Calculated properties

4H-SiC (space group P63mc), Ti on Si's site next to interstitial C, 4H polytype, charge -1, spin 1/2, on the quasi-cubic site of Si, about Cs symmetry, nucleus: C with 1 C at 1.38 Å, 1 Si at 1.71 Å and 1 Ti at 1.91 Å, part of the defect and with the most spin; r²SCAN on HSE06 geometries; spin density integrated over the atom's Voronoi cell: 0.487 electrons
a single W adatom at a B step (with a triangular microfacet) of Ir(111); transition-state theory on r²SCAN+rVV10 (remark: this method missed its lab check on barriers; the search for paths was incomplete; the adatom is metastable, as it's lower once it enters or rearranges the surface; a saddle lies slightly off the traced path); per-path rate constant for adatom hopping on the terrace at 25 °C: 18 s⁻¹; per-path rate constant for adatom hopping on the terrace at 100 °C: 3300 s⁻¹; per-path rate constant for adatom hopping on the terrace at 250 °C: 1.2e+06 s⁻¹; per-path rate constant for adatom hopping on the terrace at 400 °C: 3.2e+07 s⁻¹
polar orthorhombic (Pca21) Hf0.5Zr0.5O2 with Sc on 6.25% of the cation sites and H on 3.12% of the anion sites, stress-free, one quasi-random Hf15Zr15Sc2O62H2 cell, single domain, axis 1 the long one and 3 along the polarization as counted from fluorite; HSE06 hybrid DFT (remark: not checked against measurements); elastic constant C44: 90 GPa; elastic constant C55: 85 GPa; elastic constant C66: 122 GPa
amorphous Ga-Zn-O with Ga:Zn = 1:1, O atom (bonded to 1 Ga and 3 Zn; 3.88 Å from the defect) at interstitial H (charge -1; as a hydroxyl; nearest metals Zn at 2.6 Å, Ga at 2.6 Å, Zn at 2.7 Å, Zn at 2.8 Å and Ga at 2.9 Å); r2SCAN meta-GGA (remark: such values missed their lab check; a learned potential made the glass; metals trap two of the electrons); C_Q (e²qQ/h) of ¹⁷O: 2.13 MHz; η_Q: 0.75
pristine (001) facet of monoclinic-phase ZrO2, ordered monolayer of the carboxylic acid C19H38O2 (R-COOH → RCOO* + H*, R = octadecyl, H* on a surface anion), grafting density 3.73 molecules/nm², 1 per simulation cell; r²SCAN+rVV10 on rev-vdW-DF2 geometries (remark: this kind of calculation missed its lab check; such changes were mostly too negative; the surface may rebuild to a lower form; includes a rearrangement of the surface); work function shift ΔΦ on coating (vacuum-level step, excluding band bending): -1.56 eV
amorphous Ga-Zn-O with Ga:Zn = 2:1, Zn atom (bonded to 4 O at 1.94 to 2.10 Å), undefected host, quenched structure no. 5; HSE06 on r²SCAN geometries (remark: such values missed their lab check; a learned potential made the glass); ⁶⁷Zn NQCC (C_Q): 34.3 MHz
NH/TiN(111) (1 ML, bulk-continuation N sites), F atom (bonded to Ti of the surface) of adsorbed atomic F, surface coverage 1.08 nm⁻²; RPBE ΔSCF on r²SCAN+rVV10 geometries (remark: not checked against measurements; an idealized termination; a bond of the surface opens; the hole is probably overscreened in this small cell); F 1s binding energy shift relative to F bonded to H in gas-phase HF (work function of the adsorbate-free surface added): -6.39 eV
structurally rearranged model of a-Si3N4 with F and NH species, one impact of a neutral 35 eV Ar atom, impinging normally, impact parameters 1.77 Å (H, 0.7 Å above the top) and 1.30 Å (N, at the top), slab 0 K, depth below the host's uppermost atom, negative if above; r²SCAN molecular dynamics (remark: one trajectory, not a mean; a learned potential made the glass); shortest projectile–atom distance in the 30.6 fs snapshot: 1.66 Å; shortest projectile–atom distance in the 45 fs snapshot: 2.31 Å; shortest projectile–atom distance in the 78.8 fs snapshot: 2.44 Å; shortest projectile–atom distance in the 118.1 fs snapshot: 2.14 Å; shortest projectile–atom distance in the 170.9 fs snapshot: 2.99 Å; shortest projectile–atom distance in the 205.9 fs snapshot: 3.54 Å
rutile tin dioxide (space group P4_2/mnm), pair made of Zn replacing Sn and N replacing O (Zn_Sn–N_O), charge +3, C1 symmetry, local vibrational mode: the highest of 3; RPBE at r²SCAN's lattice (remark: its lab check passed, but had no case like this); harmonic vibrational frequency: 1223 1/cm
antipolar orthorhombic (Pbca) Hf0.5Zr0.5O2 with La on 6.25% of cation sites, compensating vacancies on 1.56% and uncompensated vacancies on 3.12% of O sites, fully relaxed, single Hf15Zr15La2O61 SQS; HSE06 on r²SCAN+rVV10 geometries (remark: not checked against measurements); calculated band-gap energy (counting any defect levels): 1.2 eV
amorphous 3:1:1 indium-gallium-zinc oxide, 12 O atoms (those within 4 Å of the defect) at interstitial H (charge -1; as H on metal; nearest metals In at 1.9 Å, In at 2.2 Å, Ga at 2.8 Å, Zn at 2.9 Å and In at 2.9 Å); r2SCAN meta-GGA (remark: not checked against measurements; a learned potential made the glass; usually not the lowest form at this charge; without the cell's charged background, about 0.2 eV higher per unit of positive charge); initial-state contribution to the mean oxygen 1s binding-energy shift from the same atoms in the absence of the defect: -0.20 eV
hydroxylated (111) surface of bixbyite-type In2O3, bearing 3.4 bridging OH groups per square nanometre, reaction O-H* + O-In(acac)2* → (O)2In(acac)* + Hacac (later ligand exchange; following O-H* + In(acac)3 → O-In(acac)2* + Hacac; the grafted In is bonded to one O and one OH of the surface), 1.78 nm² supercell; ωB97M-V//r²SCAN+rVV10 (remark: r2SCAN+rVV10 missed its lab check on barriers; a higher saddle may lie on the way; may be largely strain); reaction barrier: 2.22 eV; barrier for the back reaction of the adsorbed products: 0.65 eV; overall activation energy, largest rise from any state to a later one, with desorption included: 2.69 eV
amorphous Ga2O3, O atom (bonded to 3 Ga; 2.65 Å from the defect) (the lower in coupling of 2 such) at an O vacancy holding one H (charge +1; as H on metal; the missing O was bonded to 3 Ga; nearest metals Ga at 1.9 Å, Ga at 1.9 Å, Ga at 2.2 Å, Ga at 3.2 Å and Ga at 3.4 Å); HSE06 on r²SCAN geometries (remark: such values missed their lab check; a learned potential made the glass; the sign means little, as η is near 1); C_Q (e²qQ/h) of ¹⁷O: -4.69 MHz
Al(CH3)2 adsorbed on Al-terminated RuAl(100) precovered with 1.9 tmm per nm², 1.07 nm² cell, tmm: trimethylenemethane; r²SCAN+rVV10//rev-vdW-DF2 (remark: the same calculation in rev-vdW-DF2 missed its lab check on clean surfaces); formation energy relative to Al(s), CH4(g) and H2(g): 0.73 eV; change in adsorption energy relative to the clean surface (positive = weaker binding): -0.15 eV
clean (110) surface of W, reaction Co(C5H5)(CO)* → Co(C5H5)* + CO* (further dissociation; following CoCp(CO)2 → Co(C5H5)(CO)* + CO*; the grafted Co is bonded to four W of the surface), 1.13 nm² supercell; rev-vdW-DF2//r²SCAN+rVV10 (remark: not checked against measurements; its electronic state is in doubt); reaction energy, E(products) − E(reactants): 0.45 eV; reaction energy into the product at the optimal site identified: 0.03 eV
amorphous In-Ga-O with In:Ga = 1:2, Ga atom (bonded to 6 O; to 5 O without the defect; 3.86 Å from the defect) at an O vacancy holding one H (charge -1; as H on metal; the missing O was bonded to 1 In and 3 Ga; nearest metals Ga at 1.7 Å, Ga at 1.9 Å, Ga at 2.2 Å, In at 2.5 Å and Ga at 3.4 Å); r2SCAN meta-GGA (remark: such values missed their lab check; a learned potential made the glass; it may ionize in a larger cell; metals trap two of the electrons, and in HSE06 such forms are almost never as stable as charge +1); nuclear quadrupole coupling constant C_Q of ⁷¹Ga: 14.1 MHz; η_Q: 0.87
amorphous In-Ga-Zn oxide (In:Ga:Zn = 2:3:1), O atom (bonded to 2 In and 1 Ga; 2.58 Å from the defect) at an O vacancy with one H 2.0 Å away (charge -1; as H on metal; the missing O was bonded to 1 In and 2 Ga; the metals nearest to the vacant site are In at 1.5 Å, Ga at 2.0 Å, Ga at 2.6 Å, Zn at 3.3 Å and Ga at 3.4 Å); HSE06 on r²SCAN geometries (remark: such values missed their lab check; a learned potential made the glass; it may ionize in a larger cell; metals trap two of the electrons, and in HSE06 such forms are almost never as stable as charge +1); C_Q (e²qQ/h) of ¹⁷O: 5.33 MHz
TiSi2 (space group Cmcm), Ge on Si's site, the lowest of the inequivalent sites, rich limits set by the pure elements or spontaneous vacancies, ignoring other compounds; PBEsol on r²SCAN geometries (remark: not checked against measurements); solution energy of Ge under Ti-rich conditions, relative to bulk Ge: -0.68 eV; solution energy of Ge under Si-rich conditions, relative to bulk Ge: 0.33 eV
O vacancy with added H near the amorphous La2O3/amorphous SiO2 interface, depth in a-La2O3 = 0.5 Å, relative to interface 1; r2SCAN meta-GGA (remark: one site in one model; the defect moves or rebonds away from this site; a lower state of another sort isn't counted; a lower structure may be missing; the passivant doesn't stay bonded at the defect; includes a wider rearrangement of the stack; an unsure charge correction; not checked against measurements); energy released on binding a free H atom, with the defect in charge state +2 both before and after: 3.97 eV
the gas-phase protolysis Ti(NH2)3Br + NH3 → Ti(NH2)4 + HBr; PBE0-D3(BJ)//ωB97X-D3(BJ) (remark: the same calculation in ωB97M-V missed its lab check on transition metals' reaction enthalpies); enthalpy change of the reaction at 298 K: 106.9 kJ/mol
hafnon (hafnium silicate), pair made of an O vacancy and B replacing Si (V_O–B_Si), Cs-symmetric defect, net charge +1; RPBE at r²SCAN's lattice; interatomic distance d_B–O from the defect B, averaged over 3 adjacent O atoms: 1.391 Å
vacant Si site near the boundary between SiO2 and a Si(111) substrate, 4.0 Å into Si from interface 1, 4-fold Si-coordinated site; HISS (remark: one site in one model; one charge is only metastable; a nearby site is lower; a lower state of another sort isn't counted; the same calculation in HSE06 missed its lab check); +2/+1 trap level above the silicon valence band edge: -0.20 eV; -1/-2 trap level above the silicon valence band edge: 1.51 eV
rock-salt CaO supercell with 1 of its 16 Ca atoms replaced by Mg, stress-free, space group Im-3m; r²SCAN+rVV10 (remark: not checked against measurements); oxygen character of the valence-band-edge states: 0.99; fraction of Ca character at the bottom of the conduction band: 0.97
MgO (space group Fm-3m), S on O's site, charge +3, spin 1/2, about C1 symmetry, nucleus: S with 1 O at 1.69 Å and 6 Mg at 2.20 to 2.74 Å, part of the defect and with the most spin; PBEsol on HSE06 geometries (remark: this charge is never the stable one); spin density integrated over the atom's Voronoi cell: 0.319 electrons
vapor-phase ligand metathesis of SiF4 with AlI3 giving SiF3I and AlFI2; transition-state theory with Eckart tunneling on PW6B95-D3(BJ)//ωB97X-D3(BJ) (remark: not checked against measurements); log10 of the high-pressure-limit rate constant (cm³ molecule⁻¹ s⁻¹) at 100 °C: -19.9; log10 of the high-pressure-limit rate constant (cm³ molecule⁻¹ s⁻¹) at 200 °C: -18.7; log10 of the high-pressure-limit rate constant (cm³ molecule⁻¹ s⁻¹) at 300 °C: -17.9; log10 of the high-pressure-limit rate constant (cm³ molecule⁻¹ s⁻¹) at 400 °C: -17.4
intermediate in the gas-phase ligand metathesis InF3 + SnCl4 → InClF2 + SnCl3F, singlet state, old and new bonds both present; ωB97X-D3(BJ); separation of the tin and fluorine atoms between which the reaction forms a bond: 2.14 Å; Mayer bond order of the Sn–F bond formed in the reaction: 0.39
zincblende zinc sulfide (space group F-43m), La interstitial defect (La_i), most stable configuration on the diffusion path; DD-r²SCAN (remark: not checked against measurements); minimum principal component of the elastic dipole tensor, charge state +3, Fermi level at the valence band maximum (positive for expansion): 14.4 eV; second-largest principal value of the elastic dipole tensor P_ij at q = +3 with the Fermi level at the valence band edge (positive sign for expansion): 27.2 eV; maximum principal elastic dipole, charge +3, E_F − E_VBM = 0 (positive for expansion): 27.4 eV
TS1 structure for attack of H3PO4 on Si(OH)2F-OSi(OH)3 (a molecular model of SiO2) leading to Si–O cleavage in water, 1 further explicit water, etchant at 1 mol/L, associative path; at this point: Si-O forms; B3LYP-D4/C-PCM; Si–O distance to the leaving group: 1.642 Å; magnitude of the imaginary wavenumber: 78 1/cm; Si···O distance for the bond being formed: 2.088 Å; angle between the forming bond and the leaving-group bond: 86 degrees
Ti substituting for Mo in an isolated 2H-MoS2 monolayer biaxially compressed by 2%; HSE06 hybrid DFT (remark: the spin is unsure; such sites, shapes and spins missed their lab check); total spin magnetization for charge state +1: 3 Bohr magnetons; total spin magnetization for charge state 0: 2 Bohr magnetons
aqueous complex formation ([Hf(OH)2(H2O)6]^2+ + C6H6O2 = [Hf(C6H4O2)(H2O)6]^2+ + 2 H2O), ligand, in any protonation state: catecholate; PBE0-D3(BJ)/SMD//B3LYP-D4 with no outer waters (remark: not checked against measurements, and ωB97M-V/SMD's mean absolute error on binding constants is 9.3 log units); logarithmic equilibrium constant log K at 25 °C: 5.4
isolated slab with 6 metal-atom layers built from bulk P42/nmc Hf0.5Zr0.5O2 in the (101) orientation, indexed on a 3.6 × 3.6 × 5.2 Å cell, Hf and Zr in alternate planes, with 2 H2O taken up on each face, doped with 1 Ti for Hf per 45 Å² cell, dopants in the middle layers; r²SCAN+rVV10 (remark: not checked against measurements; the doped film is only metastable); dopant solution energy (rutile TiO2 consumed, monoclinic HfO2 formed): 0.175 eV per Ti
gas-phase reaction Ru(CO)4(PMe3) → Ru(CO)4 + PMe3; a collision-limit estimate on PBE0-D3(BJ) (remark: not checked against measurements); log10 of the upper-bound first-order rate constant (s⁻¹) in the high-pressure limit at 200 °C: -2.0; log10 of the upper-bound first-order rate constant (s⁻¹) in the high-pressure limit at 300 °C: 1.7